DFT results

## Pt2CoNi (C2/m)
LDA+SOC results
density of states within about 0.2 eV of the Fermi level: 1.250 states/eV per atom
largest spin moment on one atom: 1.850 μB
largest orbital moment on one atom, in size: 0.060 μB

## Mg2ScPt3 (#123)
hybrid DFT (HSE06) results
lowest optical phonon at the zone centre (negative if imaginary): 83.48 cm⁻¹

## In3GaN2As2 (#35)
N12 results
density of states within about 0.2 eV of the Fermi level: 0.167 states/eV per atom

## LiAgAl2S4 (I-42m)
DFT (r2SCAN) results
remark: doubtful
hole mass (harmonic mean over directions): 1.337 m_e

## KScSe2 (#166), on the lattice of KScS2
DFT (r2SCAN) results
theoretical band gap: 1.45 eV

## Zr3Se2 (#139)
GFN1-xTB (tight binding) results
remark: doubtful: it relaxed to a cell whose proportions differ from the given one's by over 8%
volume: 24.3 Å³ per atom

## MgPbTi2O6 (#25)
DFT (r2SCAN) results
theoretical smallest direct gap: 3.296 eV

## Sc3Pt2Al (#71), -3% biaxial strain in the (001) plane
r2SCAN+SOC results
volume: 18.3 Å³ per atom

## CuGeP2 (#122), +2% biaxial strain in the (001) plane
DFT (r2SCAN) results
lattice constant a: 5.431 Å
lattice constant c: 10.24 Å
density: 4.358 g/cm³
mean distance to the nearest neighbour: 2.287 Å
shortest distance from Ge to its first shell of neighbours: 2.350 Å
longest distance from Ge to its first shell of neighbours: 2.350 Å

## LaInAlGe2 (#156), on the lattice of SrInAlGe2
DFT (PBEsol) results
mean distance to the nearest neighbour: 2.735 Å
mean distance from the La site to its 6 nearest neighbours: 3.160 Å

## HfAuAl (F-43m)
DD-r2SCANH results
theoretical band gap: 0.99 eV

## MgB2C2 (#58), at 10 GPa
DFT (r2SCAN) results
lowest optical phonon at the zone centre (negative if imaginary): 170.1 cm⁻¹
mean lattice thermal conductivity at 300 K: 62.66 W/(m K)
mean lattice thermal conductivity at 300 K with a single isotope of each element: 71.73 W/(m K)

## CsCl2 (#139), -1.5% uniaxial strain along [100]
optB88-vdW results
volume: 37.1 Å³ per atom

## CsLiAuBi (#40)
PET-OMAD-S (machine-learned potential) results
volume: 34.6 Å³ per atom

## PbHg3ZnTe5 (#160)
hybrid DFT (HSE06) results
volume: 36.3 Å³ per atom

## InGa5As6 (#157), -3% uniaxial strain along [11-20]
MACE-MPA-0 (machine-learned potential) results
energy relative to the unstrained cell: 5.386 meV/atom
uniaxial stress, positive in tension: -2.348 GPa

## CaHfIr2Al (#119)
HSE12s results
remark: without LO-TO splitting
top optical phonon: 313 cm⁻¹

## LiO8 (#5), -0.8% biaxial strain in the (001) plane
HSEsol results
remark: doubtful: the k-mesh, or the interpolation on it, may be too coarse
density of states within about 0.2 eV of the Fermi level: 0.193 states/eV per atom

## TiRu5 (#65)
HSE03 results
volume: 13.8 Å³ per atom

## Li2HgSiSSe3 (Cm)
DFT (PBEsol) results
remark: without LO-TO splitting
top optical phonon: 490 cm⁻¹

## Zr3ScAg4Ga4 (C2/m)
DFT (r2SCAN) results
density: 7.767 g/cm³
mean distance to the nearest neighbour: 2.720 Å
lattice constant a: 14.80 Å
lattice constant b: 4.487 Å
lattice constant c: 7.787 Å
β of the conventional cell: 121.7 °

## MgZn2S2Te (#44), -2.4% uniaxial strain along [100], other dimensions held
PET-OMAD-S (machine-learned potential) results
energy relative to the unstrained cell: 4.313 meV/atom
uniaxial stress, positive in tension: -2.540 GPa

## Cu2CdSiS2Te2 (#5), +2% uniaxial strain along [001]
DD-r2SCANH results
theoretical smallest direct gap: 1.664 eV

## Ra2TlTaO6 (#225)
LAK results
remark: doubtful
hole mass (harmonic mean over directions): 1.869 m_e